DFT results

formula	space group	theory	remark	Pd₃Zn₂O₈–Pt₃Zn₂O₈ mixing energy (C2/m endmembers as reference) [meV/atom]
O8 Pd1 Pt2 Zn2	No. 5	HSE06	doubtful: it includes the strain energy of another functional's geometry	-0.933
Pd2PtZn2O8	C2/m	HSE06	doubtful: it includes the strain energy of another functional's geometry	-0.728